DFT results

## monoclinic HfZrTi₄N₆ (#6)
GGA-PBEsol results
formation energy: -1.92 eV per atom

## Sn3Si3Ge2 (Cm)
r²SCAN results
formation energy: 0.19 eV per atom

## orthorhombic Ta₂TiC₃ (#71)
GGA-PBEsol results
formation energy: -0.82 eV per atom

## monoclinic Sc₂TaNbO₈ (#8)
revPBE results
remark: doubtful: it includes the strain energy of another functional's geometry
formation energy: -2.86 eV per atom

## Sc3In2Ga3BAl3N12 (P3)
GGA-PBEsol results
formation energy: -0.93 eV per atom

## LuOs2 (P63/mmc)
PET-OMat-S (machine-learned potential) results
formation energy: -0.40 eV per atom

## monoclinic SbTaSe₄ (#8)
PBE+D3(BJ) results
formation energy: -0.38 eV per atom

## ScIn2Al3N6 (Cm)
PET-OMat-S (machine-learned potential) results
formation energy: -0.92 eV per atom

## orthorhombic Y₃Sc₃FeSb₂ (#38)
LDA results
formation energy: -0.65 eV per atom

## tetragonal RhCoAl₂ (#123)
r²SCAN results
formation energy: -0.87 eV per atom

## Sc5InN6 (C2/m)
GGA-PBE results
formation energy: -1.53 eV per atom

## CaF2-type CoSi₂
GGA-PBE results
remark: doubtful: it includes the strain energy of another functional's geometry
formation energy: -0.37 eV per atom
experiment: formation enthalpy = -0.356 eV/atom (298 K)

## monoclinic BiSbSeTe₂ (#10), atomically thin sheet, 1 layer
optB88-vdW results
formation energy: -0.20 eV per atom

## cubic Li₄Ag₈Zn₃Ga (#221)
GGA-PBEsol results
formation energy: -0.20 eV per atom

## monoclinic SbGaSe₂Te (#8)
LDA results
remark: doubtful: it includes the strain energy of another functional's geometry
formation energy: -0.28 eV per atom

## monoclinic Y₆TaNbO₁₄ (#12)
GGA-PBEsol results
remark: doubtful: it includes the strain energy of another functional's geometry
formation energy: -3.46 eV per atom